ordered Mg0.5Zn0.5O (space group P3m1, No. 156), (11-20) facet, slab thickness = 9.9 Å; HSE06@PBE; calculated energy gap: 3.75 eV; vs experiment: Mg0.5Zn0.5O (alloy): band gap 4.5 eV (film, metastable solid solution)
Ge3As4 (space group P-43m, No. 215), neutral Ge monovacancy (V(Ge)), 28-atom cell, Ge-rich growth conditions; PW91 (remark: doubtful: it includes the strain energy of another functional's geometry); energy of formation: 0.55 eV
InGaNSb (space group P3m1, No. 156), (11-20) facet, slab thickness = 7.7 Å; PBE+D3(BJ); E_vac − E_CBM: 4.31 eV
Zn2PBr (space group P3m1, No. 156), two-dimensional crystal, 4-layer slab; PBE+D3(BJ); cleavage energy Ecl: 0.33 J/m2
β-anhydrous magnesium chloride, two-dimensional crystal, 2-layer slab; rVV10; ionisation energy: 8.27 eV
NaLiI6O16 (space group P-4); hybrid DFT (HSE06); calculated largest gap near EF: 4.308 eV; calculated highest occupied to lowest unoccupied eigenvalue gap: 4.308 eV
natrotantite (Na2Ta4O11), Li on the Na site (Li(Na)), 1-in-4 replacement; DFT (r2SCAN); ΔE_sub: 0.10 eV
ordered Mg0.75Zn0.25O (space group Pm, No. 6), neutral O monovacancy (V(O)) (site 3 of 4), cell size N_atoms = 32; HSE06@PBE; calculated largest gap near EF: 2.574 eV; calculated highest occupied to lowest unoccupied eigenvalue gap: 2.574 eV
Ti2SO (space group Imm2, No. 44), (010) facet, slab thickness = 6.1 Å; DFT (PBEsol); vacuum work function: 3.56 eV
PdNiAu2 (space group P4/mmm, No. 123); DFT (PBE); electronic density of states near the Fermi level (within about 0.2 eV): 1.157 states/eV per atom; average Fermi velocity: 2.865 10⁵ m/s; electron spin polarization in an energy window around EF: -58.59 %; VRH shear modulus G: 26.40 GPa; VRH Young's modulus: 74.95 GPa; C11: 165.4 GPa
Ta2VC3 (space group C2/m, No. 12), Mo on the Ta site (Mo(Ta)), 1-in-10 replacement; DFT (r2SCAN); electronic density of states near the Fermi level (within about 0.4 eV): 0.396 states/eV per atom
Ca3AsPO8 (space group R3m); SevenNet-l3i5 (machine-learned potential); Γ-point frequency of the computational cell's topmost phonon branch: 1002 cm^-1
sodium hexafluorocobaltate (space group Fm-3m, No. 225); PBE+U; magnetic moment: 0.40 μB per atom
Be2YTaSi2 (space group P-3m1, No. 164), (11-20) facet, slab thickness = 5.6 Å; DFT (PBEsol); vacuum work function: 4.35 eV
CdPt3 (space group Pm-3m), In substituting for Cd, 1 in 8; PET-OMat-S (machine-learned potential); ΔE_sub: -0.72 eV
ordered Sn1.5Ge0.5C (space group P3m1, No. 156), (11-20) facet, slab thickness = 5.7 Å; DFT (PBE) (remark: doubtful: it includes the strain energy of another functional's geometry); surface energy: 0.34 J/m2
ordered Sn0.125Ge0.625Si0.25 (space group P3m1, No. 156), neutral Si monovacancy (V(Si)) (next to 1 Ge and 3 Sn), 32-site supercell, all Δμ = 0 relative to the elemental phases; DFT (PBE); energy of formation: 1.14 eV
NaTh3 (space group Pm-3m, No. 221), (111) facet, slab thickness = 11.4 Å; DFT (PBEsol) (remark: doubtful); electronic density of states near the Fermi level (within about 0.2 eV): 1.472 states/eV per atom
Bi2Sb2SeTe5 (space group C2/m, No. 12), two-dimensional crystal, 1-layer slab; hybrid DFT (HSE06); ionisation energy: 5.32 eV
ZrTi3Pd4Sn4 (space group P-43m, No. 215); MACE-MPA-0 (machine-learned potential); volume: 20.4 Å³ per atom
WCoSi (space group Pnma, No. 62), (100) facet, slab thickness = 9.0 Å; PET-OMat-S (machine-learned potential); surface energy: 3.22 J/m2
lead zirconate titanate 50/50 (space group Pmm2, No. 25); PBEsol0; calculated energy gap: 4.36 eV
NaBi, slab cut parallel to the (110) plane, approximately 12 Å thick, {100} in cubic notation, with cadmium replacing the outermost sodium; DFT (LDA) (remark: doubtful); electronic density of states near the Fermi level (within about 0.2 eV): 0.370 states/eV per atom
hexagonal close-packed iridium, (0001) facet, slab thickness = 20.0 Å; DFT (r2SCAN); electronic density of states near the Fermi level (within about 0.2 eV): 1.321 states/eV per atom